DFT results

At the PBE level, ScLuS<sub>3</sub> (R-3c) shows a ρ<sub>calc</sub> of 4.439 g/cc, an avg. NN distance r<sub>NN</sub> of 2.477 Å, a unit-cell parameter a of 6.838 Å, a c of 17.52 Å and an average distance from the S site to its 3 nearest neighbors of 2.575 Å.